[r²SCAN molecular dynamics] Si(111), with one CH3 on each top Si atom, recoil ejection of Si(CH3) from the surface, kick along the outward normal to the group Si(CH3) as a whole, which has 3 Si-Si bonds to the surface and whose Si lies 2.30 Å below the highest atom, 1.15 nm² cell at 0 K, one trajectory after a recoil of 8.971 eV: vertical displacement of Si(CH₃) at 8.43 fs = 0.520 Å, vertical displacement of Si(CH₃) at 17.26 fs = 1.02 Å, vertical displacement of Si(CH₃) at 29.26 fs = 1.55 Å, vertical displacement of Si(CH₃) at 44.26 fs = 2.03 Å, vertical displacement of Si(CH₃) at 65.26 fs = 2.52 Å, vertical displacement of Si(CH₃) at 90.76 fs = 3.00 Å